DFT results

CaMo2O7 (space group P21), holes; HSE06 + SOC (remark: The holes are so heavy that they may hop rather than move in bands, which the calculation assumes); thermopower at room temperature for a doping level of 1e+18 cm⁻³ 816 μV/K; thermopower at room temperature for a doping level of 1e+19 cm⁻³ 617 μV/K; thermopower at room temperature for a doping level of 1e+20 cm⁻³ 419 μV/K; thermopower at room temperature for a doping level of 1e+21 cm⁻³ 218 μV/K
As2 La4 O4 S5 (space group P1), CB electrons; HSE06 + SOC; thermopower at room temperature for a doping level of 1e+18 cm⁻³ -669 μV/K; thermopower at room temperature for a doping level of 1e+19 cm⁻³ -471 μV/K; thermopower at room temperature for a doping level of 1e+20 cm⁻³ -274 μV/K; thermopower at room temperature for a doping level of 1e+21 cm⁻³ -89 μV/K
B6 Hf1 O18 Sr7 (space group R-3), p-type transport; r2SCAN + SOC (remark: The holes are so heavy that they may hop rather than move in bands, which the calculation assumes); thermopower at room temperature for a doping level of 1e+18 cm⁻³ 765 μV/K; thermopower at room temperature for a doping level of 1e+19 cm⁻³ 567 μV/K; thermopower at room temperature for a doping level of 1e+20 cm⁻³ 368 μV/K; thermopower at room temperature for a doping level of 1e+21 cm⁻³ 164 μV/K
BaCa2As2 (barium calcium arsenide) (space group P-3m1), CB electrons; r2SCAN + SOC; thermopower at room temperature for a doping level of 1e+18 cm⁻³ -533 μV/K; thermopower at room temperature for a doping level of 1e+19 cm⁻³ -336 μV/K; thermopower at room temperature for a doping level of 1e+20 cm⁻³ -154 μV/K; thermopower at room temperature for a doping level of 1e+21 cm⁻³ -42 μV/K
BaS3 (barium sulfide) (space group P2_12_12), p-type transport; r2SCAN + SOC (remark: The undoped crystal's own electrons and holes change the coefficient by 10 μV/K or more up to 10¹⁸ per cm³ at 900 K, and the second set's often at heavier doping and lower temperature too. Those values hang on the gap, and on giving electrons and holes the same relaxation time. r2SCAN usually makes a gap too narrow. HSE06 gives these bands a gap of 1.98 eV); thermopower at room temperature for a doping level of 1e+18 cm⁻³ 666 μV/K; thermopower at room temperature for a doping level of 1e+19 cm⁻³ 468 μV/K; thermopower at room temperature for a doping level of 1e+20 cm⁻³ 272 μV/K; thermopower at room temperature for a doping level of 1e+21 cm⁻³ 102 μV/K
NaNdS2 (sodium neodymium sulfide) (space group R-3m), CB electrons; r2SCAN + SOC; thermopower at room temperature for a doping level of 1e+18 cm⁻³ -531 μV/K; thermopower at room temperature for a doping level of 1e+19 cm⁻³ -334 μV/K; thermopower at room temperature for a doping level of 1e+20 cm⁻³ -152 μV/K; thermopower at room temperature for a doping level of 1e+21 cm⁻³ -42 μV/K
Sr2Mg2P3 (space group C2/m), holes; HSE06 + SOC; thermopower at room temperature for a doping level of 1e+18 cm⁻³ 502 μV/K; thermopower at room temperature for a doping level of 1e+19 cm⁻³ 307 μV/K; thermopower at room temperature for a doping level of 1e+20 cm⁻³ 132 μV/K; thermopower at room temperature for a doping level of 1e+21 cm⁻³ 13 μV/K
Ba1 F1 Sb1 Se2 (space group P-1), CB electrons; r2SCAN + SOC; thermopower at room temperature for a doping level of 1e+18 cm⁻³ -483 μV/K; thermopower at room temperature for a doping level of 1e+19 cm⁻³ -285 μV/K; thermopower at room temperature for a doping level of 1e+20 cm⁻³ -100 μV/K; thermopower at room temperature for a doping level of 1e+21 cm⁻³ -46 μV/K
ordered ZnTe0.8Se0.2 (space group P3m1), p-type transport; r2SCAN + SOC (remark: The undoped crystal's own electrons and holes change the coefficient by 10 μV/K or more up to 10¹⁸ per cm³ at 900 K, and the second set's often at heavier doping and lower temperature too. Those values hang on the gap, and on giving electrons and holes the same relaxation time. r2SCAN usually makes a gap too narrow. HSE06 gives these bands a gap of 1.22 eV); thermopower at room temperature for a doping level of 1e+18 cm⁻³ 333 μV/K; thermopower at room temperature for a doping level of 1e+19 cm⁻³ 145 μV/K; thermopower at room temperature for a doping level of 1e+20 cm⁻³ 57 μV/K
SrGa4O7 (strontium gallium oxide) (space group C2/c), p-type transport; HSE06 + SOC; thermopower at room temperature for a doping level of 1e+18 cm⁻³ 691 μV/K; thermopower at room temperature for a doping level of 1e+19 cm⁻³ 492 μV/K; thermopower at room temperature for a doping level of 1e+20 cm⁻³ 293 μV/K; thermopower at room temperature for a doping level of 1e+21 cm⁻³ 83 μV/K
Ge1 N5 Ta1 Y2 (space group Cmc2_1), p-type transport; HSE06 + SOC; thermopower at room temperature for a doping level of 1e+18 cm⁻³ 468 μV/K; thermopower at room temperature for a doping level of 1e+19 cm⁻³ 274 μV/K; thermopower at room temperature for a doping level of 1e+20 cm⁻³ 112 μV/K; thermopower at room temperature for a doping level of 1e+21 cm⁻³ 46 μV/K
LiBrO4·3H2O (space group P6_3mc), CB electrons; HSE06 + SOC; thermopower at room temperature for a doping level of 1e+18 cm⁻³ -469 μV/K; thermopower at room temperature for a doping level of 1e+19 cm⁻³ -274 μV/K; thermopower at room temperature for a doping level of 1e+20 cm⁻³ -108 μV/K; thermopower at room temperature for a doping level of 1e+21 cm⁻³ -27 μV/K
Ba2 O5 Se1 (space group I4mm), p-type transport; HSE06 + SOC (remark: The holes are so heavy that they may hop rather than move in bands, which the calculation assumes); thermopower at room temperature for a doping level of 1e+18 cm⁻³ 727 μV/K; thermopower at room temperature for a doping level of 1e+19 cm⁻³ 529 μV/K; thermopower at room temperature for a doping level of 1e+20 cm⁻³ 334 μV/K; thermopower at room temperature for a doping level of 1e+21 cm⁻³ 160 μV/K
beta-Mg2P2O7 (space group C2/m), holes; HSE06 + SOC; thermopower at room temperature for a doping level of 1e+18 cm⁻³ 635 μV/K; thermopower at room temperature for a doping level of 1e+19 cm⁻³ 437 μV/K; thermopower at room temperature for a doping level of 1e+20 cm⁻³ 246 μV/K; thermopower at room temperature for a doping level of 1e+21 cm⁻³ 91 μV/K
Ca(BF4)2 (space group C2/m), holes; HSE06 + SOC (remark: The holes are so heavy that they may hop rather than move in bands, which the calculation assumes); thermopower at room temperature for a doping level of 1e+18 cm⁻³ 817 μV/K; thermopower at room temperature for a doping level of 1e+19 cm⁻³ 619 μV/K; thermopower at room temperature for a doping level of 1e+20 cm⁻³ 421 μV/K; thermopower at room temperature for a doping level of 1e+21 cm⁻³ 225 μV/K
γ-SeO2 (space group Pmc21), holes; r2SCAN + SOC; thermopower at room temperature for a doping level of 1e+18 cm⁻³ 692 μV/K; thermopower at room temperature for a doping level of 1e+19 cm⁻³ 494 μV/K; thermopower at room temperature for a doping level of 1e+20 cm⁻³ 299 μV/K; thermopower at room temperature for a doping level of 1e+21 cm⁻³ 126 μV/K